| crystal | case | method | remark | result |
|---|---|---|---|---|
| α-cristobalite SiO2(101) with 4.9 single silanols per nm² | etch step (*O)2Si(OH)2 + H2O(g) + NH3(g) → (*O)Si(OH)3 + *OH + NH3(g) (H2O breaking the Si-O back bond, with NH3 as the proton's relay; once the site has reacted with 1 H2O), 1.63 nm² cell | HSE06-D3(BJ)//r2SCAN+rVV10 | the saddle covers only a later part of the step | computed transition-state bandgap of the thin slab with surface states 6.78 eV |
| fluorine-passivated Si(100)-2×1 surface with one fluorine atom on each dimer atom | etch step (*Si)2(*SiF)SiF + NH3(g) → (*Si)2(*SiF)Si(NH2) + HF(g) (NH3 replacing F), 1.18 nm² slab model | r2SCAN+rVV10 | its k-points omit Γ, so the gap may be too wide | computed HOMO–LUMO gap of the thin slab before the step, including surface states 1.43 eV; computed thin-slab E$_{gap}$ incl. surface states after reaction and desorption of any volatile product 1.44 eV |
| β-Si3N4(0001) with 6.0 NH2 and 6.0 NH per nm² | etch step (*N)2SiF2 + HCOOH(g) → (*N)SiF2(OCHO) + *NH (HCOOH breaking the Si-N back bond; once the site has reacted with 1 HF; the site also has a dative bond to *NH2), 1.50 nm² cell | r2SCAN+rVV10 | - | computed HOMO–LUMO gap of the thin slab before the step, including surface states 3.86 eV; computed transition-state bandgap of the thin slab with surface states 3.94 eV |